Relaxed structures from a DFT study of Pb at the Σ5 (310)[001] symmetric tilt grain boundary in bcc Mo

They can include metastable forms and reference structures, such as a clean host or a free molecule. Learned potentials proposed many of the starting structures, and made any amorphous part.

A periodic cell (Mo129Pb), relaxed in r2SCAN with the first 15 atoms held:
130
Lattice="7.8769 4.9818 0 -7.8769 4.9818 0 0 0 26.3914" pbc="T T T"
Mo -4.726 4.444 0
Mo -1.575 4.444 0
Mo 1.575 4.444 0
Mo 4.726 4.444 0
Mo 0 9.426 0
Mo -1.998 1.502 1.194
Mo 1.153 1.502 1.194
Mo -3.573 6.484 1.194
Mo -0.422 6.484 1.194
Mo 2.728 6.484 1.194
Mo -1.153 1.502 25.198
Mo 1.998 1.502 25.198
Mo -2.728 6.484 25.198
Mo 0.422 6.484 25.198
Mo 3.573 6.484 25.198
Mo -3.466 3.497 2.105
Mo -0.316 3.497 2.105
Mo 2.834 3.498 2.106
Mo -1.892 8.479 2.103
Mo 1.26 8.479 2.106
Mo -0.334 0.486 3.101
Mo -5.06 5.468 3.102
Mo -1.91 5.468 3.099
Mo 1.242 5.468 3.1
Mo 4.391 5.468 3.103
Mo -1.9 2.497 4.104
Mo 1.25 2.495 4.104
Mo -3.476 7.478 4.105
Mo -0.324 7.479 4.105
Mo 2.827 7.477 4.102
Mo -6.625 4.483 5.086
Mo -3.474 4.481 5.086
Mo -0.322 4.478 5.083
Mo 2.829 4.483 5.087
Mo 5.978 4.483 5.085
Mo -0.325 1.49 6.077
Mo -5.052 6.477 6.079
Mo -1.9 6.473 6.071
Mo 1.251 6.473 6.073
Mo 4.401 6.472 6.079
Mo -5.048 3.492 7.075
Mo -1.897 3.49 7.086
Mo 1.25 3.492 7.081
Mo 4.404 3.491 7.085
Mo -0.324 8.474 7.082
Mo -6.623 5.484 8.08
Mo -3.472 5.477 8.06
Mo -0.319 5.475 8.051
Mo 2.833 5.48 8.082
Mo 5.983 5.483 8.08
Mo -1.892 7.469 9.036
Mo 1.27 7.47 9.036
Mo -3.471 2.48 9.057
Mo -0.312 2.483 9.053
Mo 2.831 2.483 9.063
Mo -1.919 4.478 10.046
Mo -5.067 4.476 10.059
Mo 1.257 4.486 10.065
Mo 4.406 4.502 10.071
Mo -0.332 9.485 10.067
Mo -0.271 6.484 10.935
Mo -3.491 6.467 10.999
Mo -1.88 1.485 11.078
Mo 1.264 1.476 11.073
Mo 2.858 6.467 11.085
Mo -0.358 3.438 11.944
Mo -3.574 3.463 11.989
Mo 2.762 3.484 12
Mo 1.159 8.447 11.98
Mo -1.986 8.49 11.979
Mo 0.017 0.532 13.198
Mo -4.753 5.497 13.179
Mo 1.611 5.497 13.212
Mo 4.717 5.513 13.189
Pb -1.572 5.677 13.195
Mo -2.788 3.44 14.448
Mo 0.426 3.463 14.404
Mo 3.571 3.465 14.413
Mo -1.16 8.489 14.415
Mo 1.97 8.465 14.392
Mo -1.267 1.486 15.312
Mo 1.874 1.488 15.307
Mo 3.468 6.46 15.318
Mo 0.345 6.468 15.391
Mo -2.873 6.486 15.454
Mo -4.406 4.489 16.327
Mo -1.23 4.481 16.347
Mo 1.917 4.479 16.332
Mo 5.058 4.506 16.324
Mo 0.321 9.487 16.32
Mo -2.836 2.485 17.338
Mo 0.323 2.483 17.334
Mo 1.898 7.468 17.327
Mo 3.459 2.49 17.355
Mo -1.256 7.471 17.356
Mo -5.98 5.482 18.311
Mo -2.828 5.477 18.342
Mo 0.324 5.479 18.333
Mo 3.476 5.485 18.313
Mo 6.623 5.485 18.313
Mo -4.4 3.493 19.311
Mo -1.253 3.491 19.305
Mo 1.898 3.494 19.317
Mo 5.051 3.494 19.309
Mo 0.324 8.475 19.306
Mo 0.325 1.491 20.312
Mo -4.402 6.475 20.319
Mo -1.25 6.474 20.32
Mo 1.901 6.478 20.313
Mo 5.05 6.472 20.314
Mo -5.976 4.483 21.304
Mo -2.825 4.478 21.309
Mo 0.326 4.481 21.307
Mo 3.477 4.484 21.305
Mo 6.628 4.483 21.307
Mo -1.249 2.496 22.287
Mo 1.901 2.495 22.29
Mo -2.824 7.479 22.287
Mo 0.327 7.479 22.287
Mo 3.479 7.478 22.288
Mo 0.335 0.487 23.288
Mo -4.392 5.468 23.291
Mo -1.242 5.469 23.292
Mo 1.909 5.468 23.29
Mo 5.061 5.468 23.29
Mo -2.835 3.497 24.288
Mo 0.315 3.497 24.288
Mo 3.466 3.497 24.287
Mo -1.258 8.479 24.29
Mo 1.892 8.479 24.287

A periodic cell (Mo129Pb), relaxed in r2SCAN with the first 15 atoms held:
130
Lattice="7.8769 4.9818 0 -7.8769 4.9818 0 0 0 26.3914" pbc="T T T"
Mo -4.726 4.444 0
Mo -1.575 4.444 0
Mo 1.575 4.444 0
Mo 4.726 4.444 0
Mo 0 9.426 0
Mo -1.998 1.502 1.194
Mo 1.153 1.502 1.194
Mo -3.573 6.484 1.194
Mo -0.422 6.484 1.194
Mo 2.728 6.484 1.194
Mo -1.153 1.502 25.198
Mo 1.998 1.502 25.198
Mo -2.728 6.484 25.198
Mo 0.422 6.484 25.198
Mo 3.573 6.484 25.198
Mo -3.468 3.493 2.104
Mo -0.318 3.494 2.105
Mo 2.832 3.494 2.106
Mo -1.893 8.476 2.102
Mo 1.257 8.477 2.107
Mo -0.339 0.481 3.101
Mo -5.064 5.463 3.096
Mo -1.914 5.465 3.103
Mo 1.236 5.462 3.096
Mo 4.387 5.462 3.102
Mo -1.906 2.488 4.104
Mo 1.243 2.491 4.104
Mo -3.482 7.468 4.105
Mo -0.331 7.469 4.104
Mo 2.821 7.472 4.104
Mo -6.632 4.474 5.09
Mo -3.481 4.471 5.082
Mo -0.33 4.472 5.086
Mo 2.823 4.472 5.089
Mo 5.972 4.47 5.083
Mo -0.334 1.479 6.079
Mo -5.055 6.459 6.072
Mo -1.908 6.463 6.09
Mo 1.24 6.459 6.068
Mo 4.393 6.461 6.08
Mo -5.058 3.473 7.085
Mo -1.908 3.476 7.082
Mo 1.244 3.473 7.09
Mo 4.394 3.471 7.07
Mo -0.335 8.451 7.07
Mo -6.63 5.462 8.072
Mo -3.485 5.458 8.059
Mo -0.327 5.46 8.067
Mo 2.815 5.465 8.069
Mo 5.97 5.466 8.062
Mo 1.258 7.432 9.045
Mo -3.474 2.473 9.063
Mo -0.331 2.474 9.064
Mo 2.811 2.456 9.051
Mo -1.904 7.452 9.069
Mo 4.345 4.49 10.008
Mo -0.291 9.479 10
Mo -5.057 4.461 10.058
Mo -1.911 4.45 10.067
Mo 1.24 4.463 10.073
Mo -3.511 6.37 11.008
Mo -0.269 6.4 11.018
Mo -1.882 1.452 11.057
Mo 1.257 1.472 11.074
Mo 2.837 6.449 11.072
Mo -3.565 3.455 11.998
Mo -0.422 3.465 12.006
Mo 2.709 3.459 12.013
Mo 1.192 8.455 11.976
Pb -1.986 8.425 12.07
Mo 0.042 0.57 13.237
Mo -4.696 5.526 13.205
Mo -1.548 5.501 13.207
Mo 1.592 5.527 13.21
Mo 4.707 5.709 13.296
Mo -2.741 3.517 14.404
Mo 0.4 3.497 14.405
Mo 3.533 3.524 14.428
Mo 2.005 8.477 14.395
Mo -1.153 8.478 14.579
Mo -1.264 1.52 15.336
Mo 1.887 1.504 15.309
Mo -2.848 6.478 15.337
Mo 0.321 6.489 15.33
Mo 3.462 6.498 15.355
Mo -4.397 4.521 16.325
Mo -1.238 4.52 16.333
Mo 1.906 4.509 16.323
Mo 5.063 4.514 16.346
Mo 0.344 9.497 16.349
Mo -2.82 2.508 17.338
Mo 0.332 2.502 17.329
Mo 3.481 2.505 17.336
Mo 1.904 7.487 17.344
Mo -1.244 7.479 17.37
Mo -5.967 5.506 18.318
Mo -2.819 5.5 18.317
Mo 0.329 5.498 18.321
Mo 3.479 5.497 18.324
Mo 6.631 5.501 18.323
Mo -4.396 3.507 19.31
Mo -1.246 3.507 19.309
Mo 1.904 3.507 19.308
Mo 5.056 3.504 19.315
Mo 0.333 8.488 19.314
Mo 0.329 1.506 20.317
Mo -4.4 6.485 20.312
Mo -1.247 6.483 20.323
Mo 1.906 6.485 20.317
Mo 5.056 6.487 20.319
Mo -5.97 4.492 21.307
Mo -2.82 4.492 21.305
Mo 0.33 4.492 21.305
Mo 3.48 4.491 21.308
Mo 6.632 4.492 21.307
Mo -1.246 2.506 22.287
Mo 1.905 2.506 22.286
Mo -2.821 7.487 22.289
Mo 0.33 7.488 22.29
Mo 3.48 7.487 22.287
Mo 0.337 0.494 23.29
Mo -4.389 5.475 23.289
Mo -1.239 5.475 23.29
Mo 1.913 5.475 23.289
Mo 5.062 5.476 23.292
Mo -2.835 3.501 24.288
Mo 0.316 3.501 24.288
Mo 3.467 3.5 24.289
Mo -1.259 8.483 24.289
Mo 1.891 8.482 24.29

A periodic cell (Mo129Pb), relaxed in r2SCAN with the first 15 atoms held:
130
Lattice="7.8769 4.9818 0 -7.8769 4.9818 0 0 0 26.3914" pbc="T T T"
Mo -4.726 4.444 0
Mo -1.575 4.444 0
Mo 1.575 4.444 0
Mo 4.726 4.444 0
Mo 0 9.426 0
Mo -1.998 1.502 1.194
Mo 1.153 1.502 1.194
Mo -3.573 6.484 1.194
Mo -0.422 6.484 1.194
Mo 2.728 6.484 1.194
Mo -1.153 1.502 25.198
Mo 1.998 1.502 25.198
Mo -2.728 6.484 25.198
Mo 0.422 6.484 25.198
Mo 3.573 6.484 25.198
Mo -3.467 3.497 2.108
Mo -0.317 3.496 2.101
Mo 2.835 3.497 2.107
Mo -1.892 8.479 2.107
Mo 1.26 8.479 2.099
Mo -0.335 0.487 3.103
Mo -5.062 5.467 3.104
Mo -1.91 5.467 3.104
Mo 1.242 5.469 3.103
Mo 4.392 5.468 3.102
Mo -1.897 2.497 4.104
Mo 1.255 2.498 4.11
Mo -3.476 7.478 4.106
Mo -0.326 7.479 4.11
Mo 2.827 7.479 4.105
Mo -6.62 4.481 5.081
Mo -3.472 4.486 5.097
Mo -0.326 4.482 5.081
Mo 2.828 4.482 5.091
Mo 5.979 4.482 5.091
Mo -0.321 1.49 6.086
Mo -5.047 6.473 6.07
Mo -1.898 6.473 6.073
Mo 1.251 6.472 6.085
Mo 4.402 6.472 6.078
Mo -5.05 3.489 7.078
Mo -1.894 3.488 7.07
Mo 1.254 3.49 7.086
Mo 4.404 3.495 7.078
Mo -0.317 8.473 7.083
Mo -6.624 5.47 8.068
Mo -3.466 5.483 8.088
Mo -0.305 5.47 8.069
Mo 2.836 5.489 8.085
Mo 5.982 5.491 8.08
Mo 2.794 2.509 9.021
Mo -1.843 7.494 9.015
Mo -3.466 2.456 9.059
Mo -0.319 2.477 9.062
Mo 1.26 7.457 9.065
Mo -5.085 4.434 10.03
Mo -1.853 4.416 10.012
Mo 1.255 4.505 10.083
Mo 4.397 4.487 10.082
Mo -0.314 9.493 10.076
Mo -1.863 1.487 11.069
Mo 1.291 1.486 11.076
Mo -0.32 6.477 11.086
Mo 2.841 6.475 11.085
Pb -3.424 6.452 11.174
Mo -3.527 3.46 11.979
Mo -0.397 3.478 12.002
Mo 2.677 3.557 12.042
Mo 1.181 8.463 12.002
Mo -1.916 8.592 12.038
Mo -0.004 0.567 13.196
Mo 1.591 5.557 13.227
Mo 4.739 5.584 13.213
Mo -1.494 5.471 13.285
Mo -4.761 5.459 13.37
Mo -2.752 3.459 14.412
Mo 0.415 3.48 14.406
Mo 3.553 3.503 14.418
Mo -1.154 8.455 14.402
Mo 1.96 8.45 14.419
Mo -1.264 1.482 15.336
Mo 1.877 1.477 15.338
Mo -2.849 6.465 15.321
Mo 0.301 6.457 15.346
Mo 3.458 6.466 15.342
Mo -4.399 4.49 16.343
Mo -1.252 4.488 16.331
Mo 1.901 4.489 16.325
Mo 5.055 4.492 16.325
Mo 0.322 9.476 16.339
Mo -2.832 2.483 17.336
Mo 0.315 2.489 17.338
Mo 3.469 2.484 17.331
Mo -1.263 7.462 17.329
Mo 1.892 7.463 17.339
Mo -5.983 5.48 18.314
Mo -2.831 5.479 18.311
Mo 0.318 5.481 18.322
Mo 3.471 5.479 18.318
Mo 6.618 5.479 18.318
Mo -4.406 3.489 19.311
Mo -1.254 3.489 19.306
Mo 1.897 3.49 19.306
Mo 5.047 3.49 19.305
Mo 0.319 8.471 19.308
Mo 0.321 1.489 20.314
Mo -4.404 6.471 20.313
Mo -1.253 6.471 20.312
Mo 1.897 6.471 20.315
Mo 5.048 6.471 20.314
Mo -5.978 4.48 21.305
Mo -2.828 4.481 21.304
Mo 0.324 4.479 21.305
Mo 3.476 4.481 21.305
Mo 6.626 4.479 21.304
Mo -1.25 2.496 22.285
Mo 1.9 2.495 22.285
Mo -2.827 7.478 22.286
Mo 0.324 7.477 22.284
Mo 3.475 7.478 22.286
Mo 0.333 0.485 23.289
Mo -4.393 5.468 23.289
Mo -1.243 5.467 23.289
Mo 1.908 5.468 23.29
Mo 5.059 5.468 23.29
Mo -2.836 3.497 24.289
Mo 0.314 3.496 24.288
Mo 3.465 3.497 24.287
Mo -1.262 8.478 24.287
Mo 1.89 8.478 24.288

A periodic cell (Mo129Pb), relaxed in r2SCAN with the first 15 atoms held:
130
Lattice="7.8769 4.9818 0 -7.8769 4.9818 0 0 0 26.3914" pbc="T T T"
Mo -4.726 4.444 0
Mo -1.575 4.444 0
Mo 1.575 4.444 0
Mo 4.726 4.444 0
Mo 0 9.426 0
Mo -1.998 1.502 1.194
Mo 1.153 1.502 1.194
Mo -3.573 6.484 1.194
Mo -0.422 6.484 1.194
Mo 2.728 6.484 1.194
Mo -1.153 1.502 25.198
Mo 1.998 1.502 25.198
Mo -2.728 6.484 25.198
Mo 0.422 6.484 25.198
Mo 3.573 6.484 25.198
Mo -3.471 3.499 2.108
Mo -0.322 3.495 2.106
Mo 2.829 3.498 2.107
Mo -1.896 8.478 2.111
Mo 1.256 8.477 2.111
Mo -0.341 0.485 3.105
Mo -5.069 5.47 3.11
Mo -1.918 5.467 3.104
Mo 1.233 5.465 3.105
Mo 4.387 5.469 3.106
Mo -1.912 2.494 4.112
Mo 1.239 2.493 4.113
Mo -3.483 7.476 4.104
Mo -0.337 7.479 4.117
Mo 2.809 7.477 4.103
Mo -6.64 4.476 5.086
Mo -3.489 4.475 5.098
Mo -0.336 4.477 5.091
Mo 2.815 4.478 5.098
Mo 5.967 4.476 5.086
Mo -0.34 1.489 6.076
Mo -5.062 6.469 6.086
Mo -1.916 6.465 6.076
Mo 1.239 6.467 6.081
Mo 4.38 6.469 6.084
Mo -5.06 3.472 7.085
Mo -1.915 3.496 7.096
Mo 1.233 3.496 7.094
Mo 4.372 3.475 7.082
Mo -0.343 8.458 7.094
Mo -6.6 5.504 8.042
Mo 5.904 5.509 8.022
Mo -0.338 5.444 8.083
Mo -3.488 5.467 8.084
Mo 2.805 5.464 8.088
Mo -1.974 7.383 9.03
Mo -3.485 2.489 9.079
Mo -0.335 2.467 9.092
Mo 2.803 2.485 9.083
Mo 1.283 7.405 9.051
Mo -5.085 4.478 10.09
Mo -1.928 4.484 10.089
Mo 1.241 4.482 10.088
Mo 4.391 4.484 10.087
Pb -0.379 9.458 10.11
Mo -3.478 6.437 11.075
Mo 2.827 6.445 11.081
Mo -0.329 6.45 11.061
Mo 1.305 1.526 11.153
Mo -1.949 1.556 11.154
Mo -3.585 3.487 12.018
Mo -0.409 3.513 12.016
Mo 2.738 3.495 12.019
Mo -2.09 8.389 12.099
Mo 1.216 8.354 12.097
Mo 0.027 0.534 13.248
Mo -1.552 5.535 13.203
Mo 1.604 5.535 13.226
Mo 4.726 5.517 13.229
Mo -4.703 5.554 13.223
Mo -2.713 3.49 14.399
Mo 0.44 3.483 14.403
Mo 3.572 3.482 14.425
Mo -1.159 8.471 14.427
Mo 2.019 8.478 14.42
Mo -1.245 1.487 15.317
Mo 1.904 1.485 15.33
Mo -2.821 6.476 15.325
Mo 0.333 6.473 15.326
Mo 3.487 6.469 15.335
Mo -4.369 4.504 16.332
Mo -1.227 4.499 16.314
Mo 1.919 4.502 16.328
Mo 5.071 4.503 16.336
Mo 0.35 9.485 16.334
Mo -2.809 2.493 17.33
Mo 0.34 2.492 17.328
Mo 3.492 2.493 17.335
Mo -1.234 7.471 17.328
Mo 1.917 7.473 17.332
Mo -5.961 5.489 18.315
Mo -2.81 5.488 18.312
Mo 0.339 5.486 18.312
Mo 3.49 5.488 18.316
Mo 6.641 5.488 18.312
Mo -4.386 3.495 19.305
Mo -1.236 3.497 19.301
Mo 1.914 3.497 19.305
Mo 5.064 3.495 19.305
Mo 0.339 8.477 19.304
Mo 0.337 1.495 20.31
Mo -4.389 6.476 20.311
Mo -1.238 6.477 20.311
Mo 1.912 6.477 20.311
Mo 5.063 6.478 20.311
Mo -5.964 4.485 21.302
Mo -2.813 4.486 21.301
Mo 0.337 4.485 21.301
Mo 3.488 4.485 21.303
Mo 6.639 4.486 21.302
Mo -1.241 2.501 22.283
Mo 1.909 2.5 22.284
Mo -2.816 7.482 22.284
Mo 0.335 7.482 22.283
Mo 3.485 7.482 22.283
Mo 0.34 0.49 23.287
Mo -4.386 5.471 23.287
Mo -1.236 5.472 23.287
Mo 1.915 5.472 23.288
Mo 5.067 5.472 23.287
Mo -2.832 3.499 24.285
Mo 0.319 3.499 24.285
Mo 3.47 3.499 24.286
Mo -1.257 8.481 24.287
Mo 1.893 8.481 24.287

A slab (Mo129Pb), relaxed in r2SCAN with the first 15 atoms held:
130
Lattice="7.8769 4.9818 0 -7.8769 4.9818 0 0 0 37.72" pbc="T T F"
Mo -1.161 1.522 17.173
Mo 1.989 1.522 17.173
Mo -2.737 6.504 17.173
Mo 0.414 6.504 17.173
Mo 3.565 6.504 17.173
Mo -4.721 4.457 18.357
Mo -1.57 4.457 18.357
Mo 1.581 4.457 18.357
Mo 4.732 4.457 18.357
Mo 0.005 9.439 18.357
Mo -1.973 1.498 19.564
Mo 1.178 1.498 19.564
Mo -3.548 6.48 19.564
Mo -0.397 6.48 19.564
Mo 2.754 6.48 19.564
Mo -2.822 3.408 6.492
Mo 0.329 3.408 6.492
Mo 3.48 3.408 6.492
Mo -1.246 8.39 6.492
Mo 1.905 8.39 6.492
Mo -1.25 1.571 7.281
Mo 1.901 1.571 7.282
Mo -2.825 6.553 7.282
Mo 0.326 6.553 7.281
Mo 3.477 6.553 7.281
Mo -4.402 4.506 8.245
Mo -1.251 4.506 8.245
Mo 1.9 4.506 8.245
Mo 5.051 4.506 8.245
Mo 0.325 9.487 8.245
Mo -2.823 2.499 9.289
Mo 0.327 2.499 9.289
Mo 3.478 2.499 9.289
Mo -1.248 7.481 9.289
Mo 1.903 7.481 9.289
Mo -5.976 5.487 10.256
Mo -2.825 5.487 10.256
Mo 0.326 5.487 10.256
Mo 3.477 5.487 10.256
Mo 6.628 5.487 10.256
Mo -4.398 3.506 11.27
Mo -1.247 3.506 11.27
Mo 1.904 3.506 11.27
Mo 5.055 3.505 11.27
Mo 0.328 8.487 11.27
Mo 0.322 1.516 12.264
Mo -4.404 6.498 12.264
Mo -1.254 6.498 12.264
Mo 1.897 6.497 12.264
Mo 5.048 6.497 12.264
Mo -5.981 4.506 13.257
Mo -2.83 4.506 13.257
Mo 0.321 4.506 13.257
Mo 3.472 4.506 13.257
Mo 6.623 4.506 13.257
Mo -1.252 2.52 14.248
Mo 1.899 2.52 14.249
Mo -2.827 7.502 14.249
Mo 0.324 7.502 14.248
Mo 3.475 7.502 14.248
Mo 0.329 0.511 15.246
Mo -4.397 5.493 15.246
Mo -1.247 5.494 15.247
Mo 1.904 5.493 15.247
Mo 5.055 5.493 15.246
Mo -2.84 3.52 16.25
Mo 0.31 3.52 16.249
Mo 3.461 3.52 16.248
Mo -1.265 8.502 16.25
Mo 1.886 8.502 16.249
Mo -3.455 3.494 20.471
Mo -0.305 3.494 20.471
Mo 2.846 3.495 20.469
Mo -1.881 8.476 20.466
Mo 1.269 8.477 20.471
Mo -0.319 0.48 21.474
Mo -5.045 5.464 21.475
Mo -1.895 5.464 21.474
Mo 1.255 5.462 21.476
Mo 4.406 5.463 21.475
Mo -1.89 2.494 22.489
Mo 1.26 2.493 22.48
Mo -3.465 7.475 22.487
Mo -0.314 7.474 22.486
Mo 2.838 7.475 22.48
Mo -6.612 4.48 23.464
Mo -3.462 4.477 23.464
Mo -0.311 4.476 23.464
Mo 2.841 4.48 23.463
Mo 5.992 4.475 23.461
Mo -0.31 1.484 24.453
Mo -5.035 6.471 24.462
Mo -1.886 6.468 24.459
Mo 1.262 6.471 24.462
Mo 4.416 6.466 24.454
Mo -5.039 3.485 25.456
Mo -1.893 3.491 25.489
Mo 1.251 3.486 25.456
Mo 4.409 3.487 25.467
Mo -0.32 8.468 25.466
Mo -6.619 5.475 26.46
Mo -3.467 5.473 26.454
Mo -0.321 5.473 26.454
Mo 2.832 5.474 26.46
Mo 5.984 5.474 26.457
Mo -3.47 2.476 27.441
Mo -0.309 2.475 27.441
Mo 2.836 2.47 27.453
Mo -1.89 7.455 27.461
Mo 1.263 7.452 27.452
Mo -5.034 4.449 28.43
Mo 1.258 4.45 28.43
Mo 4.413 4.474 28.438
Mo -0.314 9.455 28.437
Mo -1.889 4.479 28.502
Mo -3.487 6.492 29.438
Mo -0.293 6.491 29.438
Mo -1.89 1.478 29.494
Mo 1.268 1.489 29.485
Mo 2.828 6.471 29.483
Mo -3.5 3.496 30.367
Mo -0.287 3.496 30.366
Mo 2.828 3.561 30.423
Mo 1.262 8.541 30.424
Mo -1.893 8.496 30.464
Mo -0.309 0.393 31.235
Mo -5.012 5.417 31.232
Mo 1.229 5.418 31.231
Mo 4.405 5.38 31.235
Pb -1.892 5.614 31.837

A slab (Mo130Pb), relaxed in r2SCAN with the first 15 atoms held:
131
Lattice="7.8769 4.9818 0 -7.8769 4.9818 0 0 0 37.72" pbc="T T F"
Mo -1.161 1.522 17.173
Mo 1.989 1.522 17.173
Mo -2.737 6.504 17.173
Mo 0.414 6.504 17.173
Mo 3.565 6.504 17.173
Mo -4.721 4.457 18.357
Mo -1.57 4.457 18.357
Mo 1.581 4.457 18.357
Mo 4.732 4.457 18.357
Mo 0.005 9.439 18.357
Mo -1.973 1.498 19.564
Mo 1.178 1.498 19.564
Mo -3.548 6.48 19.564
Mo -0.397 6.48 19.564
Mo 2.754 6.48 19.564
Mo -2.824 3.409 6.493
Mo 0.326 3.409 6.493
Mo 3.477 3.409 6.493
Mo -1.249 8.391 6.493
Mo 1.902 8.391 6.493
Mo -1.252 1.573 7.282
Mo 1.898 1.573 7.282
Mo -2.828 6.555 7.282
Mo 0.323 6.554 7.282
Mo 3.474 6.555 7.282
Mo -4.404 4.507 8.246
Mo -1.254 4.507 8.246
Mo 1.897 4.507 8.246
Mo 5.048 4.507 8.246
Mo 0.322 9.489 8.246
Mo -2.826 2.5 9.29
Mo 0.325 2.5 9.29
Mo 3.476 2.5 9.29
Mo -1.251 7.482 9.29
Mo 1.9 7.482 9.29
Mo -5.978 5.488 10.256
Mo -2.827 5.488 10.256
Mo 0.324 5.488 10.257
Mo 3.474 5.488 10.257
Mo 6.625 5.488 10.257
Mo -4.4 3.506 11.27
Mo -1.249 3.506 11.27
Mo 1.901 3.506 11.27
Mo 5.052 3.506 11.27
Mo 0.326 8.488 11.27
Mo 0.32 1.516 12.265
Mo -4.406 6.498 12.265
Mo -1.256 6.498 12.265
Mo 1.895 6.498 12.265
Mo 5.046 6.498 12.265
Mo -5.982 4.507 13.257
Mo -2.831 4.507 13.257
Mo 0.319 4.507 13.257
Mo 3.47 4.507 13.257
Mo 6.621 4.507 13.257
Mo -1.253 2.52 14.249
Mo 1.898 2.52 14.249
Mo -2.829 7.502 14.249
Mo 0.322 7.502 14.249
Mo 3.473 7.502 14.249
Mo 0.327 0.512 15.246
Mo -4.399 5.493 15.247
Mo -1.248 5.493 15.247
Mo 1.903 5.493 15.247
Mo 5.054 5.493 15.247
Mo -2.841 3.52 16.249
Mo 0.31 3.52 16.249
Mo 3.461 3.52 16.249
Mo -1.266 8.502 16.249
Mo 1.885 8.502 16.249
Mo -3.456 3.493 20.468
Mo -0.305 3.493 20.468
Mo 2.845 3.493 20.467
Mo -1.88 8.475 20.469
Mo 1.271 8.475 20.468
Mo -0.318 0.48 21.474
Mo -5.045 5.462 21.474
Mo -1.893 5.462 21.474
Mo 1.257 5.462 21.475
Mo 4.407 5.462 21.474
Mo -1.887 2.492 22.483
Mo 1.264 2.493 22.485
Mo -3.462 7.474 22.484
Mo -0.311 7.475 22.485
Mo 2.839 7.474 22.485
Mo -6.609 4.479 23.464
Mo -3.458 4.478 23.462
Mo -0.306 4.477 23.462
Mo 2.842 4.477 23.462
Mo 5.995 4.478 23.462
Mo -0.306 1.485 24.458
Mo -5.035 6.467 24.459
Mo -1.884 6.469 24.458
Mo 1.268 6.471 24.463
Mo 4.42 6.469 24.458
Mo -5.04 3.486 25.464
Mo -1.888 3.485 25.456
Mo 1.261 3.486 25.465
Mo 4.41 3.485 25.456
Mo -0.314 8.468 25.464
Mo -6.615 5.475 26.465
Mo -3.467 5.476 26.453
Mo -0.313 5.475 26.455
Mo 2.836 5.475 26.455
Mo 5.991 5.477 26.454
Mo -3.466 2.475 27.45
Mo -0.308 2.481 27.463
Mo 2.842 2.482 27.463
Mo -1.877 7.457 27.45
Mo 1.267 7.455 27.471
Mo -5.035 4.46 28.437
Mo -1.891 4.469 28.411
Mo 1.267 4.472 28.436
Mo 4.425 4.468 28.41
Mo -0.307 9.441 28.437
Mo -1.89 1.487 29.463
Mo 1.268 1.478 29.496
Mo -3.455 6.468 29.463
Mo -0.309 6.471 29.489
Mo 2.841 6.471 29.489
Mo -3.456 3.517 30.418
Mo -0.356 3.544 30.436
Mo 2.88 3.545 30.436
Mo -1.896 8.498 30.418
Mo 1.263 8.505 30.447
Mo -0.316 0.429 31.246
Mo -5.029 5.411 31.247
Mo -1.926 5.377 31.227
Mo 4.461 5.374 31.227
Mo 1.267 5.38 31.26
Pb 1.267 2.534 32.657
